Computed values

We ran r²SCAN on a chromium dopant on a silicon site in Bi4Si3O12 (I-43d, #220) (1 out of 6) and found that its total spin magnetic moment of the cell is 1.998 Bohr magnetons and its largest local magnetic moment (spin contribution) is 1.804 Bohr magnetons.

When a neutral potassium vacancy (13-fold site) in K5AgO2Cl2 (Cmmm, #65) (calculated in a cell of 30 atoms) is calculated with r2SCAN+D4, the total spin magnetic moment of the cell is 1 Bohr magnetons and the largest local magnetic moment (spin contribution) is 0.169 Bohr magnetons.

When a neutral Sc vacancy in Ba3Sc2WO9 (P-3m1) (30-atom cell) is calculated with GGA-PBEsol, the total spin magnetic moment of the cell is 2.988 Bohr magnetons and the largest local magnetic moment (spin contribution) is 0.647 Bohr magnetons.

We ran LDA+SOC on W substituting for Sn in 2H-SnS2 (P-3m1) (1 in 9) and found that its total spin magnetic moment of the cell is 0.000 Bohr magnetons and its largest local magnetic moment (spin contribution) is 0.001 Bohr magnetons.

When a tantalum dopant on a copper site (site 1 of 2) in kesterite-type Cu2ZnGeS4 (1 out of 10) is calculated with GGA-PBEsol (remark: doubtful: the moment doesn't fit the electron count, so bands are partly filled on this k-mesh), the total spin magnetic moment of the cell is 0.607 Bohr magnetons and the largest local magnetic moment (spin contribution) is 0.255 Bohr magnetons.

When Ru substituting for Co in FeCoNiAl (F-43m) (1 in 8) is calculated with HSE06 (remark: doubtful), the total spin magnetic moment of the cell is 46.68 Bohr magnetons.

We ran PBEsol+SOC on an iron dopant on a tin site in CsRbSnI6 (F-43m, #216) (1 out of 4) (remark: doubtful) and found that its total spin magnetic moment of the cell is 4.054 Bohr magnetons.

When a phosphorus dopant on an oxygen site (2-fold site) in KLiSO4 (P63, #173) (1 out of 24) is calculated with mBEEF, the total spin magnetic moment of the cell is 1 Bohr magnetons and the largest local magnetic moment (spin contribution) is 0.374 Bohr magnetons.

When Sn substituting for Al in beta-Al2TiO5 (Cmcm) (1 in 12) is calculated with r2SCAN-L (remark: doubtful), the total spin magnetic moment of the cell is 1 Bohr magnetons.

When a gallium dopant on a germanium site in YAlGeO5 (Pbam, #55) (1 out of 4) is calculated with r²SCAN, the total spin magnetic moment of the cell is 1 Bohr magnetons and the largest local magnetic moment (spin contribution) is 0.199 Bohr magnetons.

When a lead dopant on an antimony site in a sheet of CoSb2O3Br2 (doped with 25% lead) is calculated with r²SCAN (remark: not the ground state), the total spin magnetic moment of the cell is 7 Bohr magnetons and the largest local magnetic moment (spin contribution) is 2.773 Bohr magnetons.

We ran MVS on a neutral interstitial hydrogen atom in SrCa2PbTe4 (P2/m, #10) (calculated in a cell of 32 atoms) and found that its total spin magnetic moment of the cell is 1 Bohr magnetons and its largest local magnetic moment (spin contribution) is 0.198 Bohr magnetons.

When a vanadium dopant on a cadmium site in stannite Cu2CdSiTe4 (1 out of 4) is calculated with r²SCAN, the total spin magnetic moment of the cell is 3 Bohr magnetons and the largest local magnetic moment (spin contribution) is 2.720 Bohr magnetons.

When a vanadium dopant on a germanium site (site 1 of 2) in GeS2 (Fdd2, #43) (1 out of 12) is calculated with r²SCAN (remark: doubtful: it relaxed to a cell whose proportions differ from the given one's by over 8%), the total spin magnetic moment of the cell is 1 Bohr magnetons and the largest local magnetic moment (spin contribution) is 0.941 Bohr magnetons.

We ran SOGGA11 on a silver dopant on a zinc site in CaZnO2 (P3121, #152) (1 out of 9) and found that its total spin magnetic moment of the cell is 1 Bohr magnetons and its largest local magnetic moment (spin contribution) is 0.319 Bohr magnetons.

We ran r²SCAN on a neutral oxygen vacancy (next to 3 Ti and 1 V) in Ti2VO5 (C2/c, #15) (calculated in a cell of 32 atoms) and found that its total spin magnetic moment of the cell is 12 Bohr magnetons and its largest local magnetic moment (spin contribution) is 2.013 Bohr magnetons.

When a neutral I vacancy (next to 2 Mg and 1 V) in a sheet of MgVI4 (36-atom cell) is calculated with GGA-PBEsol, the total spin magnetic moment of the cell is 19 Bohr magnetons and the largest local magnetic moment (spin contribution) is 2.991 Bohr magnetons.

When a cesium dopant on a potassium site in K2IrF6 (P-3m1, #164) (1 out of 6) is calculated with HISS, the total spin magnetic moment of the cell is 3 Bohr magnetons.

When a molybdenum dopant on an iron site in L12 FePd3 (Pm-3m, #221) (1 out of 8) is calculated with optB86b-vdW (remark: doubtful), the total spin magnetic moment of the cell is 30.7 Bohr magnetons.

When Li substituting for Sc in thortveitite (Sc2Si2O7) (C2/m) (1 in 8) is calculated with r²SCAN, the total spin magnetic moment of the cell is 2 Bohr magnetons and the largest local magnetic moment (spin contribution) is 0.535 Bohr magnetons.

We ran GGA-PBEsol on a neutral Li interstitial in Ba3InSe4Cl (I4/mcm) (36-atom cell) and found that its total spin magnetic moment of the cell is 1 Bohr magnetons and its largest local magnetic moment (spin contribution) is 0.154 Bohr magnetons.

We ran r2SCAN+D3(BJ) on Sn substituting for P in CrVO4-type PVO4 (Cmcm) (1 in 6) (remark: not the ground state) and found that its total spin magnetic moment of the cell is 11 Bohr magnetons and its largest local magnetic moment (spin contribution) is 1.646 Bohr magnetons.

We ran TASK on a neutral Li vacancy (site 6 of 6) in Li3TaO4 (P2/c) (48-atom cell) and found that its total spin magnetic moment of the cell is 1 Bohr magnetons and its largest local magnetic moment (spin contribution) is 0.168 Bohr magnetons.

We ran PBEsol+D3 on Pb substituting for Ga (site 2 of 2) in CaGa4O7 (C2/c) (1 in 8) and found that its total spin magnetic moment of the cell is 0.944 Bohr magnetons and its largest local magnetic moment (spin contribution) is 0.209 Bohr magnetons.